hydroxylated α-cristobalite SiO2(101) (single silanols, 4.9 OH/nm²), surface O atom (bonded to H and Si, and to Ti of the adsorbate; 0.1 Å above the adsorbate-free surface's top heavy atom; one of 2 alike) beside intact adsorbed TiF4, coverage 0.61 per nm² | r2SCAN+rVV10 | bond distance R(O–H) 0.96 Å | bond distance R(O–Si) 1.65 Å | oxygen–titanium bond distance to the adsorbate 2.33 Å